Task: estimate the LAK ΔSCF on r2SCAN geometries result for a Zn atom (with a share of the trapped electrons; neighbours O at 1.88, 2.09 and 2.23 Å; nearest metal Ga at 2.34 Å; 1.87 Å from the defect) at an O vacancy (charge 0; the missing O was bonded to 2 Ga and 1 Zn; nearest metals Ga at 1.4 Å, Zn at 1.9 Å, Ga at 2.0 Å, Ga at 3.3 Å and Ga at 3.4 Å) in a-Ga-Zn-O (cation ratio Ga:Zn = 1:1) (remark: not checked against measurements; a learned potential made the glass).
Answer: Zn 2p core-level shift (CLS) from the mean Zn binding energy in the pristine film -0.42 eV

Task: estimate the r2SCAN ΔSCF result for a Zn atom (neighbours O at 1.93, 1.94 and 2.18 Å; H at 1.61 Å; nearest metal Ga at 2.93 Å; 1.61 Å from the defect) at two interstitial H from a split H2 (charge 0; as one H on metal and a hydroxyl; the metals nearest to either H are Zn at 1.6 Å, Zn at 2.5 Å, In at 2.6 Å, In at 2.6 Å and In at 2.8 Å) in amorphous InGaZnO_x (In/Ga/Zn molar ratio 1/1/2) (remark: not checked against measurements; a learned potential made the glass).
Answer: Zn 2p core-level shift (CLS) from the mean Zn binding energy in the pristine film -0.19 eV